Simulation summary

With optB88-vdW//rev-vdW-DF2, we obtain for H2O adsorbed on Mo/N-terminated β-Mo2N(001) (remark: the same calculation in rev-vdW-DF2 missed its lab check) an adsorption energy (negative if bound) of -0.83 eV. Calculations on SiH4 on Ru(0001) with 7.9 preadsorbed O atoms per nm² (surface cell area 1.02 nm²) with rev-vdW-DF2 (remark: this method missed its lab check on clean surfaces; it may split as it lands) yield an adsorption energy (negative if bound) of -1.83 eV. Calculations on C2H4 on amorphous SiO2 with 4.1 OH/nm² (molecular adsorption, coverage 0.69 nm⁻²) with HSE06-D3//r2SCAN+rVV10 (remark: the same calculation in r2SCAN+rVV10 missed its lab check; one small patch, and a learned potential made the glass; the surface is metastable, as it has a lower form; at best metastable, as a reacted form is lower in r2SCAN+rVV10) yield an adsorption energy (negative if bound) of -0.46 eV. Calculations on Al(C2H5)3 adsorbed on Al-terminated θ-CuAl2(001) precovered with 4.1 C2H5 per nm² (1.46 nm² cell) with r2SCAN+rVV10//rev-vdW-DF2 (remark: the same calculation in rev-vdW-DF2 missed its lab check on clean surfaces; the surface itself rearranges) yield an adsorption energy (negative if bound) of -0.69 eV. With RPA@PBEsol//r2SCAN+rVV10, we obtain for SiMe3(OMe) adsorbed on fluorinated α-Al2O3(0001), with 15.3 bridging F per nm² (coverage 0.73 per nm², intact) (remark: not checked against measurements) an adsorption energy (negative if bound) of -0.26 eV. Calculations on HF on the fluorinated rutile TiO2(110) surface carrying 5.2 terminal and 5.2 bridging F atoms per nm² (molecular adsorption, coverage 0.87 nm⁻²) with r2SCAN+rVV10 (remark: not checked against measurements; depends on the slab's thickness; the surface is metastable, as it has a lower form) yield an adsorption energy (negative if bound) of -0.30 eV. With r2SCAN+rVV10//rev-vdW-DF2, we obtain for adsorbed Al(Me-amd)I2 on CoAl(110) with Al/Co termination (Me-amd: N,N'-dimethylacetamidinate) (remark: the same calculation in rev-vdW-DF2 missed its lab check; an adsorbate has partly split; the slab's lower magnetic state isn't used) an adsorption energy (negative if bound) of -3.85 eV and a formation energy (against Al(s), CH4(g), NH3(g), HI(g) and H2(g)) of -2.23 eV. Calculations on the SiCl2 adsorbate on a Mo/Si-terminated (110) slab of tetragonal MoSi2 with RPBE//rev-vdW-DF2 (remark: the same calculation in rev-vdW-DF2 missed its lab check) yield an adsorption energy (negative if bound) of -1.70 eV and a formation energy (against HCl(g), SiH4(g) and H2(g)) of -1.78 eV. With rev-vdW-DF2, we obtain for the MoOI3/Mo(110) adsorption system (remark: this method missed its lab check; some starts fell apart, so it may be short-lived) an adsorption energy (negative if bound) of -6.97 eV and a formation energy (against Mo(s), HI(g), H2O(g) and H2(g)) of -7.71 eV. Calculations on the ZrCl4 adsorption complex on clean Ta(110) (molecular adsorption, coverage 0.81 nm⁻²) with rev-vdW-DF2 (remark: the same calculation in r2SCAN+rVV10 missed its lab check; partly dissociated, with a bond stretched by over 18%) yield an adsorption energy (negative if bound) of -3.30 eV. Calculations on the C2H2 adsorbate on the Al/Sc-terminated Al3Sc(111) facet with r2SCAN+rVV10//rev-vdW-DF2 (remark: the same calculation in rev-vdW-DF2 missed its lab check) yield an adsorption energy (negative if bound) of -2.52 eV and a formation energy (against CH4(g) and H2(g)) of 2.39 eV. Calculations on SiMe2Cl2 adsorbed on β-Si3N4(0001) with 6.0 NH2 and 6.0 NH per nm² (coverage 0.67 per nm², intact) with RPBE-D3//r2SCAN+rVV10 (remark: not checked against measurements) yield an adsorption energy (negative if bound) of -0.48 eV.